Calculations on a Cl atom (bonded to Si; Cl-Si 2.12 Å; one of 3 alike) of intact adsorbed Si2Cl6 on bare a-InGaZnO4 surface (adsorbate coverage of 0.86 per nm²) with r2SCAN on r2SCAN+rVV10 geometries (remark: one small patch, and a learned potential made the glass; at best metastable, as a reacted form is lower) yield a Q_Bader of Cl (ground state) of -0.73 e, a Bader charge on Cl in the core-hole state, including the charge of the hole of -0.01 e, a change in adsorbate Bader electron population from the ground state to the core-hole state (overestimates electron transfer) of 0.13 and an initial-state Cl 2p3/2 CLS range over like atoms (max − min) of 0.38 eV.
With r2SCAN on r2SCAN+rVV10 geometries, we obtain for a surface Cl atom (bonded to Si, and to Hf of the adsorbate; 0.1 Å below the adsorbate-free surface's top heavy atom; one of 2 alike) beside intact adsorbed HfF4 on Cl-terminated Si(100)-(2×1) (one Cl per dimer atom) (adsorbate coverage of 0.85 per nm²) (remark: at best metastable, as a reacted form is lower) a Q_Bader of Cl (ground state) of -0.73 e and a Bader charge on Cl in the core-hole state, including the charge of the hole of -0.04 e.